- Ba2Ag2ZnO2Se2 [I4/mmm]: DFT-HSE06 computed lowest direct band-gap energy E<sub>dir</sub> 1.402 eV
- Al<sub>5</sub>As<sub>4</sub>Sb [No. 44], +1.2% biaxial strain in the (001) plane: DFT-PBEsol computed lowest direct band-gap energy E<sub>dir</sub> 0.876 eV
- CH<sub>3</sub>N<sub>3</sub>O<sub>2</sub>Se [No. 2], at 2 GPa: HSE06+D3(BJ) computed lowest direct band-gap energy E<sub>dir</sub> 5.019 eV
- Hf<sub>3</sub>S<sub>8</sub>Ti [No. 166]: GW (G₀W₀@r2SCAN) computed lowest direct band-gap energy E<sub>dir</sub> 1.668 eV
- BaCdO2 [P4/nmm]: DFT (LDA) computed lowest direct band-gap energy E<sub>dir</sub> 1.568 eV
- Ge<sub>2</sub>PbSeTe<sub>2</sub> [No. 8]: HSE06@PBE computed lowest direct band-gap energy E<sub>dir</sub> 0.909 eV
- Sb<sub>2</sub>Se<sub>2</sub>Te [No. 160]: EV93 computed lowest direct band-gap energy E<sub>dir</sub> 0.553 eV
- O<sub>4</sub>Sr<sub>3</sub>Zn [No. 38]: DFT-HSE06 computed lowest direct band-gap energy E<sub>dir</sub> 3.355 eV, median photon energy hν for optical transitions 9.750 eV
- Ge<sub>6</sub>SSe<sub>4</sub>Te [No. 8], at 1.5 GPa: DFT-HSE06 computed lowest direct band-gap energy E<sub>dir</sub> 0.566 eV
- Cd<sub>3</sub>I<sub>3</sub>Sb [No. 6]: SG4 computed lowest direct band-gap energy E<sub>dir</sub> 0.801 eV
- AlFe<sub>3</sub>InSi<sub>3</sub> [No. 2], +2% biaxial strain in the (001) plane: DFT-HSE06 computed lowest direct band-gap energy E<sub>dir</sub> 1.097 eV, half-trace of the in-plane stress tensor (compression negative) 6.811 GPa
- AlAuCuInTe<sub>4</sub> [No. 82], +1.6% biaxial strain in the (110) plane: DFT-HSE06 computed lowest direct band-gap energy E<sub>dir</sub> 0.651 eV, strain-induced change in total energy 4.381 meV/atom, half-trace of the in-plane stress tensor (compression negative) 1.436 GPa
- MgO<sub>4</sub>Sr<sub>3</sub> [No. 221]: evGW@r2SCAN computed lowest direct band-gap energy E<sub>dir</sub> 4.655 eV
- Cd3Hg2Se4Te [Imm2]: DFT-HSE06 computed lowest direct band-gap energy E<sub>dir</sub> 0.620 eV, orientationally averaged effective hole mass (harmonic average) 0.162 mₑ
- CaMg<sub>2</sub>N<sub>6</sub>Na<sub>2</sub>Si<sub>2</sub>Sr [No. 5]: DFT-HSE06 computed lowest direct band-gap energy E<sub>dir</sub> 3.887 eV
- AlAs<sub>2</sub>In [No. 156]: GW (G₀W₀@r2SCAN) computed lowest direct band-gap energy E<sub>dir</sub> 1.510 eV
- SrCaMg4O6 [C2/m], +1.5% biaxial strain in the (001) plane, other dimensions held: DFT-HSE06 computed lowest direct band-gap energy E<sub>dir</sub> 4.812 eV, strain-induced change in total energy 4.900 meV/atom, half-trace of the in-plane stress tensor (compression negative) 4.604 GPa
- HgMgSe<sub>3</sub>TeZn<sub>2</sub> [No. 8], +3% biaxial strain in the (001) plane: HSE12s computed lowest direct band-gap energy E<sub>dir</sub> 1.796 eV
- C10H6As4Te4 [Fmmm]: HISS computed lowest direct band-gap energy E<sub>dir</sub> 1.036 eV
- Ba3SrGe2O8 [Amm2], +1.5% shear strain between [100] and [010]: DFT-PBEsol computed lowest direct band-gap energy E<sub>dir</sub> 2.677 eV
- Al<sub>3</sub>As<sub>2</sub>B<sub>2</sub>P<sub>3</sub> [No. 160]: DFT-HSE06 computed lowest direct band-gap energy E<sub>dir</sub> 1.412 eV
- 21H-CSi, +3% biaxial strain in the (0001) plane: AM05 computed lowest direct band-gap energy E<sub>dir</sub> 2.562 eV [expt.: unstrained CSi (cubic, F-43m): smallest direct gap 6.0 eV (300 K)]
- Mg2Hg3ZnS6 [P3m1]: B1WC computed lowest direct band-gap energy E<sub>dir</sub> 1.498 eV
- SeZn [No. 136], +1.5% biaxial strain in the (100) plane: DFT-PBEsol computed lowest direct band-gap energy E<sub>dir</sub> 1.283 eV [expt.: unstrained SeZn (zincblende, F-43m): band gap 2.7 eV (298 K)]